DFT results

supported Re_4 cluster on the θ-TaN(0001) surface with a complete NH layer in the next N positions by PBEsol (remark: an idealized termination; the same calculation in r2SCAN+rVV10 missed its lab check; reactions weren't searched for, so a lower one may exist) => energy of a surface-bond-breaking form relative to the ground-state intact form -4.29 eV
the gas-phase dissociative ionization e⁻ + FeCpEt(CO)2 → FeCp(CO)2⁺ + C2H5 + 2 e⁻ by r2SCAN-D4//ωB97X-D3(BJ) (remark: not checked against measurements) => thermodynamic threshold energy at 0 K 9.02 eV